Computed values

- sodium ruthenium molybdenum oxide (Na3Ru3Mo5O24) in #1: r2SCAN+U volume 12.3 Å³/atom
- thallium ytterbium zinc chloride (TlYbZnCl7) in #2: r2SCAN density 3.98 g/cm³, energy above competing phases 22 meV/atom, cohesive energy 3.10 eV/atom
- bismuth zinc zirconium oxide (Bi2ZnZrO6) in #32: r2SCAN+rVV10 volume 13.5 Å³/atom
- NiO4Se2Ta2 in #38: r2SCAN+rVV10 largest atomic moment 1.24 μB, magnetisation 0.00 T, lead of parallel spins over the best other order -88.8 meV per magnetic atom
- Cd4ClH8K2MnO16 in #4: r2SCAN magnetic moment 0.00 μB/atom
- Al6CdCu2Fe5Mg2 in #123: r2SCAN+rVV10, from the elastic constants longitudinal sound speed of a polycrystal 5.52 km/s, shear sound speed of a polycrystal 3.25 km/s, Debye temperature from the elastic constants 441 K
- Mn2F5 in Cmmm: r2SCAN+U shear modulus 27 GPa, Young's modulus 74 GPa
- strontium copper oxide (Sr3Cu2O4) in #63: r2SCAN density 5.57 g/cm³, energy above competing phases 58 meV/atom, cohesive energy 4.87 eV/atom, states at Fermi level 0.08 per eV per atom